First-principles data

La<sub>2</sub>O<sub>7</sub>Ti<sub>2</sub> in C2/m, monoclinic / r2SCAN shifted to the HSE06 gap / refractive index at long wavelengths 1.91 / electronic permittivity 3.65 / refractive index at 589 nm 1.95 / birefringence at long wavelengths 0.041 / birefringence at 589 nm 0.043 / Abbe number 35
BeMnPaO5 in C2/c / r2SCAN+U shifted to the HSE06 gap / refractive index at long wavelengths 2.14 / electronic permittivity 4.60 / refractive index at 589 nm 2.21 / birefringence at long wavelengths 0.138 / birefringence at 589 nm 0.155 / Abbe number 25
Al<sub>3</sub>As<sub>4</sub>In in P-43m, cubic / r2SCAN shifted to the HSE06 gap / refractive index at long wavelengths 2.94 / electronic permittivity 8.65 / refractive index at 589 nm 3.33 / onset of direct absorption at 1 per μm 2.18 eV / theoretical onset above band gap 0.00 eV / onset of direct absorption at 10 per μm 3.04 eV
Br<sub>6</sub>ErInSr in P-31c, trigonal / r2SCAN+rVV10 shifted to the HSE06 gap / refractive index at long wavelengths 1.89 / electronic permittivity 3.57 / refractive index at 589 nm 1.95 / birefringence at long wavelengths 0.020 / birefringence at 589 nm 0.020 / Abbe number 19